First-principles data

At the hybrid DFT (HSE06) level, Si substituting for P (next to 2 Al and 2 B) in Al3 B2 Ga1 P6 (space group C2) (1 in 18) shows a calculated gap between the highest occupied and lowest unoccupied levels of 0.454 eV, a M_tot per cell of 1 μ_B and a largest local magnetic moment (spin contribution) of 0.165 μ_B.
At the r2SCAN+D3(BJ) level, ZnPVO5 (space group C2/c) shows a calculated gap between the highest occupied and lowest unoccupied levels of 0.520 eV.
At the r2SCAN+D4 level, Se substituting for S in As1 Cu1 In2 S2 (space group I-4m2) (1 in 10) shows a calculated gap between the highest occupied and lowest unoccupied levels of 0.000 eV.
According to r2SCAN+rVV10, CdSnSe2 (space group P-1) has a calculated gap between the highest occupied and lowest unoccupied levels of 0.000 eV.
According to DFT-PBEsol, Sn substituting for Hg in stannite Cu2HgSiTe4 (space group I-42m) (1 in 4) has a calculated gap between the highest occupied and lowest unoccupied levels of 0.000 eV.
According to rev-vdW-DF2, Ga substituting for Sn in Hf1 S2 Se2 Sn1 (space group P-3m1) (1 in 4) has a calculated gap between the highest occupied and lowest unoccupied levels of 0.000 eV.
At the DFT (LDA) level, neutral Te on the Sc site (site 2 of 2) in Bi3 Sb1 Sc2 Te9 (space group P1) (30-atom cell) shows a calculated gap between the highest occupied and lowest unoccupied levels of 0.000 eV.
According to N12, Te substituting for Sb (site 4 of 4) in Al3 As2 In3 Sb4 (space group Cm) (12.5% Te) has a calculated gap between the highest occupied and lowest unoccupied levels of 0.000 eV.
According to MS1, Ni4 Si4 Ti3 (space group C2/m) has a calculated gap between the highest occupied and lowest unoccupied levels of 0.000 eV.
At the hybrid DFT (HSE06) level, Te substituting for As (site 3 of 3) in Al6 As3 P2 Sb1 (space group P3m1) (1 in 12) shows a calculated gap between the highest occupied and lowest unoccupied levels of 0.000 eV.
According to DFT (LDA), S substituting for Te (next to 3 Sb) in BiSb2Te3 (space group P-3m1) (1 in 24) has a calculated gap between the highest occupied and lowest unoccupied levels of 0.087 eV.
At the r2SCAN+D3(BJ)-ATM level, Mo substituting for Hg in Cu2 Hg1 Sn1 Te4 (space group I-42m) (1 in 4) (remark: doubtful: the moment doesn't fit the electron count, so bands are partly filled on this k-mesh) shows a calculated gap between the highest occupied and lowest unoccupied levels of 0.000 eV.
According to revPBE0, P substituting for Se (next to 2 Pt and 1 Te) in Pt2 S1 Se2 Te1 (space group P2_1) (6.25% P) has a calculated gap between the highest occupied and lowest unoccupied levels of 1.163 eV, a M_tot per cell of 1 μ_B and a largest local magnetic moment (spin contribution) of 0.277 μ_B.
According to AM05, Pb substituting for Al in 2H-CuAlO2 (space group P63/mmc) (12.5% Pb) has a calculated gap between the highest occupied and lowest unoccupied levels of 0.000 eV.
At the hybrid DFT (HSE06) level, Mo substituting for Mg in chalcopyrite MgSiP2 (space group I-42d) (6.25% Mo) shows a calculated gap between the highest occupied and lowest unoccupied levels of 1.083 eV.
According to DFT (r2SCAN), Ir substituting for Si (site 2 of 2) in coesite (silicon(IV) oxide) (1 in 8) has a calculated gap between the highest occupied and lowest unoccupied levels of 1.055 eV.
According to mTASK, Ta substituting for Ti (site 2 of 2) in TiSi3C4 (space group P3m1) (25% Ta) has a calculated gap between the highest occupied and lowest unoccupied levels of 0.000 eV.
According to HISS, Au substituting for Si in Ba3SiO5 (tribarium silicate) (space group I4/mcm) (1 in 4) has a calculated gap between the highest occupied and lowest unoccupied levels of 2.103 eV, a M_tot per cell of 1 μ_B and a largest local magnetic moment (spin contribution) of 0.876 μ_B.
At the evGW@r2SCAN level, Na substituting for Li in LiNbO2 (lithium niobite) (space group P6_3/mmc) (25% Na) shows a calculated gap between the highest occupied and lowest unoccupied levels of 2.645 eV.
According to AM05, Bi substituting for Pb in α-plumbic oxide (space group Pbcn) (1 in 8) has a calculated gap between the highest occupied and lowest unoccupied levels of 0.000 eV.
According to hybrid DFT (HSE06), Cu2ZnSnSe4 (copper zinc tin selenide) (space group I-42m) has a calculated gap between the highest occupied and lowest unoccupied levels of 0.750 eV.
At the HSE06+D3(BJ) level, a neutral F vacancy (next to 1 V) in Ge2VF8 (space group C2/m) (33-atom cell) (remark: doubtful: the k-mesh, or the interpolation on it, may be too coarse) shows a calculated gap between the highest occupied and lowest unoccupied levels of 0.096 eV.
At the DFT (LDA) level, a neutral As vacancy (site 1 of 3) in InGa7P5As3 (space group Cm) (32-atom cell) shows a calculated gap between the highest occupied and lowest unoccupied levels of 0.000 eV.
At the DFT-PBEsol level, Zr substituting for Nb in Al3 Ga3 Nb2 (space group P-4m2) (1 in 8) shows a calculated gap between the highest occupied and lowest unoccupied levels of 0.000 eV.